Simulation summary

compound  space group  functional  formation energy [eV per atom]
Sr₆AlSb₂  P6̄2m, No. 189  r2SCAN+rVV10  -0.74
La₂Au₂Ga  P4/mbm, No. 127  r2SCAN  -0.80
CaNiGe₂O₆  P2₁/c, No. 14  r2SCAN+U  -2.14
antiperovskite Mn3InN  Pm-3m  r2SCAN  -0.34
Sr₂GaGeP  P2₁/m, No. 11  r2SCAN+rVV10  -0.87
CoNi₂Zn  P4/mmm, No. 123  r2SCAN  -0.10
AgCuZnF₆  C2/c, No. 15  r2SCAN+U  -1.91
LaOs₄B₄  P4₂/n, No. 86  r2SCAN  -0.44
KTcBrCl₆  C2, No. 5  r2SCAN+rVV10  -1.10
La2AuAs  Cmcm  r2SCAN+rVV10  -1.31
HfTi₂Co₄As₄  Pm, No. 6  r2SCAN  -0.62
Fe₃SnGe  R3̄m, No. 166  r2SCAN  0.01
Sr₃Zn₂  P4/mbm, No. 127  r2SCAN  -0.14
SrZnBi₂  Pnma, No. 62  r2SCAN+rVV10  -0.54
ZrP₂Se₇  Fddd, No. 70  r2SCAN+rVV10  -0.53
ZrNiSi2  Cmcm  r2SCAN  -0.77
La₅P₄S  Immm, No. 71  r2SCAN+rVV10  -1.99
CeInSn₂Br₈  P2/m, No. 10  r2SCAN+U  -1.24
NaPdBr₅  C2/c, No. 15  r2SCAN+rVV10  -0.66
Ca₆PtAu  Amm2, No. 38  r2SCAN  -0.56
Na4Np3PuTe8  R-3m  r2SCAN+rVV10  -1.35
Cs₂KYbF₆  Fm3̄m, No. 225  r2SCAN  -3.48
Na₂Pb₃NpSe₆  C2/m, No. 12  r2SCAN+rVV10  -1.11
Sr2LaPaO6  P21/c  r2SCAN  -3.58